DFT results

Crystal	Symmetry	System	Method	Result
Cs2Se4S	P-1	-	r²SCAN+rVV10	conduction-band effective mass at 2° from [011] 0.26 mₑ; conduction-band effective mass at 10° from [110] 1.1 mₑ; conduction-band effective mass at 19° from [1−11] 3.2 mₑ
CaSn4Te5	I4/mmm	-	r²SCAN+rVV10 shifted to the HSE06 gap	computed absorption threshold measured from the band-gap energy 0.09 eV; direct absorption edge (α = 10 μm⁻¹) 0.98 eV; direct absorption coefficient at 589 nm 95 per μm; limiting efficiency of a 0.5-micrometre-thick solar cell based on the direct absorption spectrum 15.4 %
Pr3Ag4Sn4	Immm	-	DFT-r2SCAN	shear elastic modulus 43.4 GPa; modulus of elasticity in tension 109 GPa; Poisson's ratio 0.26; density ρ 8.14 g/cm3; B 76.1 GPa; universal anisotropy 0.17
Na2Ni(C5O5)2·6H2O	P-1	-	r²SCAN+U+rVV10	EFG Vzz (Na) -0.65 ×10²¹ V/m²; (Vxx − Vyy)/Vzz at the Na site 0.38; Na NQCC (absolute value) 1.63 MHz; position of the highest-frequency peak in the sodium NQR spectrum 0.836 MHz; EFG Vzz (Ni) -4.63 ×10²¹ V/m²; (Vxx − Vyy)/Vzz at the Ni site 0.83
Sr2Pd2Sn	C2/c	-	DFT-r2SCAN	average Bader charge of Sr 1.33 e; average Bader charge of Pd -1.07 e; average Bader charge of Sn -0.52 e
Sc2MnZn6	P-3m1	-	DFT-r2SCAN	electron occupation of the 3d subshell per scandium atom 2.1; DOS-weighted average of E − EF over occupied Sc 3d states -1.51 eV; electron occupation of the 3d subshell per manganese atom 5.7; DOS-weighted average of E − EF over occupied Mn 3d states -2.95 eV; electron occupation of the 3d subshell per zinc atom 10; DOS-weighted average of E − EF over occupied Zn 3d states -7.52 eV
Mg2TeO5	C2/c	-	DFT-r2SCAN	shear elastic modulus 74.7 GPa; modulus of elasticity in tension 190 GPa; Poisson's ratio 0.27; density ρ 4.80 g/cm3; B 139 GPa; universal anisotropy 0.49
BaCuSb2	P4/nmm	-	r²SCAN+rVV10	E_form -0.63 eV/atom
RbPu2SbS8	Cm	-	r²SCAN+rVV10	effective hole mass along a direction 4° from the a axis 0.77 mₑ; mh* along b 1.2 mₑ; hole effective mass at 4° from the normal to the ab plane 16 mₑ
WNi9In2	P4/mmm	-	DFT-r2SCAN	E_form -0.07 eV/atom
La4PtAg2In	R-3m	-	DFT-r2SCAN	NN La–Pt separation 2.98 angstrom; NN La–Ag separation 3.15 angstrom; NN La–In separation 3.41 angstrom
Zr5FeRu4	P4/mmm	99Ru Mössbauer spectrum	DFT-r2SCAN	mean isomer shift δ with respect to metallic ruthenium -0.04 mm/s
TaV2Sn	P4/mmm	-	DFT-r2SCAN	average atomic basin volume of tantalum from Bader analysis 18.7 Å^3; average atomic basin volume of vanadium from Bader analysis 13.0 Å^3; average atomic basin volume of tin from Bader analysis 22.5 Å^3
NaZn2(SO3)2(OH)·H2O	P-1	-	r²SCAN+rVV10	m*e (∥ layers) 4.0 mₑ; electron density-of-states effective mass 6.1 mₑ; electron effective density of states (Nc) at room temperature 3.7e+20 per cm³; energy difference between the first and second conduction bands 0.01 eV; hole eff. mass 4.2 mₑ; hole effective mass parallel to the layers 5.8 mₑ
SmCuCd	P-62m	-	DFT-r2SCAN	NN Cu–Cd separation 2.71 angstrom; NN Sm–Cu separation 3.01 angstrom
Tl3ICl2	Immm	-	r²SCAN+rVV10 shifted to the HSE06 gap	computed absorption threshold measured from the band-gap energy 0.14 eV; direct absorption edge (α = 10 μm⁻¹) 3.69 eV; direct absorption coefficient at 589 nm 0.00 per μm; limiting efficiency of a 0.5-micrometre-thick solar cell based on the direct absorption spectrum 8.1 %
Sc10Ge3As3	P-62m	-	DFT-r2SCAN	EFG Vzz (Ge) 7.17 ×10²¹ V/m²; (Vxx − Vyy)/Vzz at the Ge site 0.08; Ge NQCC (absolute value) 34.0 MHz; position of the highest-frequency peak in the germanium NQR spectrum 5.66 MHz; EFG Vzz (As) 6.14 ×10²¹ V/m²; (Vxx − Vyy)/Vzz at the As site 0.17
Rb3SrNp2O9	P-3m1	-	DFT-r2SCAN	magnitude of ms(Np) with SOC 0.47 μB
Cs2ZnPH	P2_1/m	-	r²SCAN+rVV10	E_form -0.45 eV/atom
ScFe2RuC	P4/mmm	-	DFT-r2SCAN	average Bader charge of Sc 1.54 e; average Bader charge of Fe 0.15 e; average Bader charge of Ru -0.49 e; average Bader charge of C -1.36 e
LaCuTa2O7Cl	P4/mmm	-	DFT-r2SCAN	NN Ta–O separation 1.78 angstrom; NN Cu–O separation 1.82 angstrom; NN La–O separation 2.66 angstrom; NN Cu–Cl separation 2.74 angstrom
Sc3Pd2Zn4	C2/m	-	DFT-r2SCAN	computed band gap 0.00 eV
Zn2InSbO6	R3	-	r²SCAN+SOC	valence-band spin splitting 13 meV; α (VB spin splitting) 0.08 eV Å; energy separation of the spin-split conduction bands 0.00 meV
ordered YNi2As0.5P1.5	P-4m2	-	DFT-r2SCAN	reflectance (λ = 450 nm) 47 %; reflectance (λ = 550 nm) 48 %; reflectance (λ = 633 nm) 47 %; reflectance (λ = 650 nm) 47 %
SrAlGeF	P4/nmm	-	DFT-r2SCAN	real permittivity ε′ at 633 nm 13; imaginary part of the dielectric constant at a wavelength of 633 nm 1.3
Ho6WO12	R-3	-	DFT-r2SCAN	electron occupation of the 5d subshell per holmium atom 1.2; occupied Ho 5d band centre relative to the VBM -2.34 eV; electron occupation of the 5d subshell per tungsten atom 3.0; occupied W 5d band centre relative to the VBM -4.46 eV; electron occupation of the 2p subshell per oxygen atom 4.9; occupied O 2p band centre relative to the VBM -1.88 eV
beta-vanadyl phosphate	-	-	DFT-HSE06	computed minimum direct band gap 3.36 eV; bandgap calculated with spin–orbit coupling (SOC) 3.29 eV
Nb2VAu	P4/mmm	-	DFT-r2SCAN	incompressibility 185 GPa
MgPt4In3	I4/mmm	-	DFT-r2SCAN	elastic stiffness constant C11 231 GPa; elastic stiffness constant C12 101 GPa; elastic stiffness constant C13 119 GPa; elastic stiffness constant C33 265 GPa; elastic stiffness constant C44 56.8 GPa; elastic stiffness constant C66 6.9 GPa
Na5UO2(HSO4)(SO4)3·H2O	P-1	-	DFT-r2SCAN	elastic stiffness constant C11 50.1 GPa; elastic stiffness constant C12 21.8 GPa; elastic stiffness constant C13 24.9 GPa; elastic stiffness constant C22 72.7 GPa; elastic stiffness constant C23 22.2 GPa; elastic stiffness constant C33 85.5 GPa
CaPbSn2S4	P2/m	-	r²SCAN+rVV10	effective hole mass 6° away from the [101] direction 0.078 mₑ; hole mass transverse to that direction 0.093 mₑ
La2Al3Ge4	Cmce	-	DFT-r2SCAN	reflectance (λ = 450 nm) 62 %; reflectance (λ = 550 nm) 60 %; reflectance (λ = 633 nm) 61 %; reflectance (λ = 650 nm) 61 %